compound  space group  functional  C_abs/V of a small sphere in water (400–700 nm) [μm²/μm³]  C_abs/V of a small sphere in water (700–1350 nm) [μm²/μm³]
TiRh5Ga4  P4/mmm, no. 123  DFT-r2SCAN  14  5.6
Ca2NiAl4Ge2  I4/mmm  DFT-r2SCAN  8.0  3.7
NbFeCoAl  F-43m  DFT-r2SCAN  8.1  4.0
Nb2GaSb3  P-4m2, no. 115  DFT-r2SCAN  6.3  2.6
NiPt4Au  P4/mmm  DFT-r2SCAN  15  2.6
FeNi5Al4  P4/mmm, no. 123  DFT-r2SCAN  19  7.3
IrTe2S6  C2/m, no. 12  r2SCAN+rVV10  5.0  3.2
Ho3Pd2Ga9  Immm  DFT-r2SCAN  11  3.5
Heusler LiNi2Sn  -  DFT-r2SCAN  25  7.8
CuInSe2  P3m1  r2SCAN+rVV10  8.8  1.8
Ni5Pt2GaSi2  P4/mbm  DFT-r2SCAN  18  3.7
LiPb2Br6  Pnnm  r2SCAN+rVV10  5.3  5.7